Simulation summary

orthorhombic BaSrHgAs2 [Cmc2_1, no. 36]
functional: PET-OMat-S (machine-learned potential)
bulk modulus B: 36 GPa

tetragonal HfRu4Zn2Ge [P4/mmm, no. 123]
functional: PBEsol
bulk modulus B: 220 GPa

TaIrSi [F-43m]
functional: PBEsol
bulk modulus B: 228 GPa

monoclinic ordered GeSe0.25S0.75 [Pm, no. 6]
functional: rVV10
bulk modulus B: 30 GPa

LaCu2Al [R-3m]
functional: PET-MAD-S 1.6 (machine-learned potential)
bulk modulus B: 87 GPa

InGa5P6 [P3m1]
functional: GFN1-xTB (tight binding)
bulk modulus B: 71 GPa

cubic HfPtZn2 [F-43m, no. 216]
functional: PBEsol
bulk modulus B: 160 GPa

tetragonal Sn5C3Ge2 [I-4m2, no. 119]
functional: PBEsol
bulk modulus B: 86 GPa

orthorhombic TiNb2Mo3 [Cmmm, no. 65]
functional: PET-OMat-S (machine-learned potential)
bulk modulus B: 195 GPa

tetragonal Sr2CaAlN3 [P4/mmm, no. 123]
functional: SevenNet-l3i5 (machine-learned potential)
bulk modulus B: 65 GPa

orthorhombic K3F2Br [Immm, no. 71]
functional: HSE06
bulk modulus B: 21 GPa

monoclinic Ca2YLuCo4Ge4 [C2/m, no. 12]
functional: PET-OMat-S (machine-learned potential)
bulk modulus B: 73 GPa